{"compound": "6H-silicon carbide", "space_group": "P63mc, #186", "method": "non-SCC DFTB (tight binding)", "relative total energy (R3m phase taken as zero) [meV per atom]": -1.07}